DFT results

With rev-vdW-DF2//r²SCAN+rVV10, we obtain for the reaction Ga-O-H* + AlMe3 → Ga-O-AlMe2* + CH4 (next cycle's ligand exchange; following O-H* + GaMe3 → O-GaMe2* + CH4 and then O-GaMe2* + H2O → O-GaMe(OH)* + CH4 and then O-GaMe(OH)* + H2O → O-Ga(OH)2* + CH4; the grafted Ga is bonded to one O and one OH of the surface) on (101) face of α-cristobalite (SiO<sub>2</sub>) bearing 4.9 single silanols (≡Si–OH) per square nanometre (1.63 nm² supercell) (remark: not checked against measurements; the starting surface has a lower form) an adsorption energy E<sub>ads</sub> of the reactant (negative = exothermic) of -1.29 eV, a final-state energy with the by-product desorbed, referenced to the isolated reactants of -1.94 eV, a final-state energy with the by-product desorbed, referenced to the isolated reactants (best site found) of -2.12 eV, an E(adsorbed products before desorption) − E(separated reactants) of -2.02 eV and an energy of desorption of the volatile reaction product of 0.08 eV.